Calculations on Zr6C2N (C2/m) (spin-orbit: if heavy) with isotropic Eliashberg theory in r2SCAN yield a superconducting transition temperature from isotropic Eliashberg theory of 3.4 K.

With isotropic Eliashberg theory in r2SCAN, we obtain for Ge7 Sc3 (Cmmm, No. 65) a superconducting transition temperature from isotropic Eliashberg theory of 1.4 K.